Computed values

[r²SCAN+rVV10] TiN(100) (clean surface), reaction C5H9O2* → C4H9* + CO2 at a full inhibitor layer of pivalic acid (bound by tBuCOOH → C5H9O2* + ½ H2; 3.9 per nm²), 1.78 nm² periodic slab model (remark: this method missed its lab check on layers' densities and losses): reaction energy (to the separated products) = 2.83 eV
[r²SCAN+rVV10] bare Cu(111) slab, reaction Ru(EtCp)2 → Ru(EtCp)* + EtCp* (Ru(EtCp)2 = bis(ethylcyclopentadienyl)ruthenium) at a full inhibitor layer of 1,2,4-triazole (bound by triazole → C2H2N3* + ½ H2; 5.4 per nm²), less one molecule per cell,, 1.48 nm² periodic slab model (remark: not checked against measurements; a product has no bond to the surface, and might desorb; the inhibitors move aside, over an unknown barrier): reaction energy (from the separated reactants to the adsorbed products) = 0.99 eV
[r²SCAN+rVV10] amorphous HfO2 with 6.7 OH per nm², reaction Hf(NMe2)4 → HfC8H24N4(H)* (in which the surface's O-H bond parts, with what it took from the surface in brackets; Hf(NMe2)4 = tetrakis(dimethylamido)hafnium) at a full inhibitor layer of phenylphosphonic acid (bound by PhPO3H2 + OH* → PC6H5O3* + H* + H2O; 3.3 per nm²), less one molecule per cell,, 1.19 nm² cell (remark: not checked against measurements; one patch of a glass that a learned potential made): reaction energy (from the separated reactants to the adsorbed products) = -1.25 eV
[rev-vdW-DF2//r²SCAN+rVV10] wurtzite CoO(0001) with 5.7 bridging OH per nm² (a model of cobalt's native oxide), reaction MoO2Cl2 → MoO2Cl* + Cl* at a full inhibitor layer of aniline (bound by aniline + OH* → C6H6N* + H2O; 3.6 per nm²), 1.40 nm² cell (remark: not checked against measurements; this method nearly closes the oxide's gap): reaction energy (from the separated reactants to the adsorbed products) = -1.68 eV
[r²SCAN+rVV10] bare W(110), reaction HfCp2Me2 → Hf(C5H5)2Me* + Me* (HfCp2Me2 = bis(cyclopentadienyl)dimethylhafnium) at a full inhibitor layer of aniline (bound by aniline → C6H6N* + ½ H2; 2.7 per nm²), less one molecule per cell,, 1.48 nm² cell (remark: not checked against measurements): reaction energy (from the separated reactants to the adsorbed products) = -0.87 eV
[r²SCAN+rVV10] clean TiSi2(001) with the C54 structure, reaction C2H5O* + H2O → EtOH + OH* at a full inhibitor layer of ethanol (bound by EtOH → C2H5O* + H*; 5.1 per nm²), 1.57 nm² periodic slab model (remark: this method missed its lab check on layers' densities and losses; other bonds change too; the reference surface relaxed to a lower form; the slab has a lower form; the surface rearranged as it relaxed): reaction energy (from the separated reactants to the adsorbed products) = -0.62 eV, reaction energy (from the separated reactants to the separated products) = 0.47 eV, desorption energy of the gaseous product = 1.09 eV
[ωB97M-V//r²SCAN+rVV10] OH-terminated amorphous Al2O3 (7.2 OH nm⁻²), reaction O-H* + MoO2(acac)2 → O-MoO2(acac)* + Hacac (MoO2(acac)2 = bis(acetylacetonato)dioxomolybdenum) at a full inhibitor layer of acetylacetone (enol) (bound by Hacac + OH* → C5H7O2* + H2O; 3.6 per nm²), less one molecule per cell,, 1.11 nm² periodic slab model (remark: not checked against measurements; one patch of a glass that a learned potential made; the inhibitors move aside, over an unknown barrier; the slab has a lower form): reaction energy (from the separated reactants to the adsorbed products) = -0.44 eV, reaction energy (from the separated reactants to the separated products) = 0.17 eV
[rev-vdW-DF2//r²SCAN+rVV10] amorphous Ta2O5 with 4.7 OH per nm², carrying the product of O-H* + Mo(C6H6)2 → O-Mo(C6H6)(C6H6·H)*, reaction Mo(C6H6)(C6H6·H)* + H2 → MoH(C6H6)* + C6H6·H2, 1.27 nm² cell (remark: not checked against measurements; one patch of a glass that a learned potential made; the slab has a lower form): reaction energy (from the separated reactants to the adsorbed products) = -0.46 eV, reaction energy (from the separated reactants to the separated products) = 1.54 eV, reaction energy (from the separated reactants to the separated products, with the surface annealed) = 1.19 eV, desorption energy of the gaseous product = 2.00 eV
[HSE06-D3(BJ)//r²SCAN+rVV10] (101) face of α-cristobalite (SiO2) bearing 4.9 chlorine atoms per square nanometer, reaction Cl* + Hf(NEtMe)4 → NEtMe* + HfCl(NEtMe)3 (Hf(NEtMe)4 = tetrakis(ethylmethylamido)hafnium), 1.63 nm² periodic slab model (remark: not checked against measurements): reaction energy (from the separated reactants to the separated products) = -1.08 eV, reaction energy (from the separated reactants to the separated products, with the surface annealed) = -1.17 eV
[optB88-vdW//r²SCAN+rVV10] bare tetragonal W2N(001) (β-Mo2N structure type), reaction Hf(NMe2)4 → Hf(NMe2)3* + NMe2* (Hf(NMe2)4 = tetrakis(dimethylamido)hafnium), 1.46 nm² periodic slab model (remark: not checked against measurements; its electronic state is in doubt; the slab has a lower form): reaction energy (from the separated reactants to the adsorbed products) = -3.86 eV
[optB88-vdW//r²SCAN+rVV10] (0001) facet of wurtzite-type ZnO bearing 5.6 bridging hydroxyl (OH) groups per square nanometer, reaction MoO2Cl2 → MoO2Cl* + Cl* at a full inhibitor layer of aniline (bound by aniline + OH* → C6H6N* + H2O; 4.9 per nm²), 1.44 nm² periodic slab model (remark: not checked against measurements; a surface atom is drawn up, over an unknown barrier; the polar slab has an unscreened field): reaction energy (from the separated reactants to the adsorbed products) = 0.50 eV
[rev-vdW-DF2//r²SCAN+rVV10] bare Co(0001) slab, reaction CoCp(CO)2 → Co(C5H5)(CO)* + CO* (CoCp(CO)2 = dicarbonyl(cyclopentadienyl)cobalt) at a full inhibitor layer of acetylacetone (enol) (bound by Hacac → C5H7O2* + ½ H2; 2.7 per nm²), 1.47 nm² periodic slab model (remark: not checked against measurements; the inhibitors move aside, over an unknown barrier): reaction energy (from the separated reactants to the adsorbed products) = -0.93 eV
[r²SCAN+rVV10] bare Ta(110) slab, reaction MoF6 → MoF4* + F* + F* (in which further bonds part too), 1.23 nm² periodic slab model (remark: not checked against measurements; other bonds change too): reaction energy (from the separated reactants to the adsorbed products) = -8.30 eV
[rev-vdW-DF2//r²SCAN+rVV10] bare Mo(110) slab, reaction Mo(MeCp)(CO)2(NO) → O* + C8H7MoNO2* (Mo(MeCp)(CO)2(NO) = dicarbonyl(methylcyclopentadienyl)(nitrosyl)molybdenum) at a full inhibitor layer of aniline (bound by aniline → C6H6N* + ½ H2; 2.6 per nm²), 1.54 nm² periodic slab model (remark: not checked against measurements; a spectator ligand has slipped on or left its metal; other bonds change too; the inhibitors move aside, over an unknown barrier): reaction energy (from the separated reactants to the adsorbed products) = -1.19 eV
[HSE06-D3(BJ)//r²SCAN+rVV10] 2×1 reconstruction of the Si0.5Ge0.5 (100) surface terminated with one hydrogen per dimerized atom, reaction Si-H* + MoF6 → Si-F* + MoHF5, 1.22 nm² periodic slab model (remark: not checked against measurements; one random arrangement of the alloy): reaction energy (from the separated reactants to the adsorbed products) = -0.37 eV, reaction energy (from the separated reactants to the separated products) = 0.08 eV, desorption energy of the gaseous product = 0.46 eV
[rev-vdW-DF2//r²SCAN+rVV10] bare Ru(0001) slab, reaction [C6H5S]* + Hf(NMe2)4 → NMe2* + [C6H5S]Hf(NMe2)3* (Hf(NMe2)4 = tetrakis(dimethylamido)hafnium) at a full inhibitor layer of benzenethiol (bound by PhSH → C6H5S* + ½ H2; 1.9 per nm²), 1.57 nm² periodic slab model (remark: not checked against measurements): reaction energy (from the separated reactants to the adsorbed products) = 0.13 eV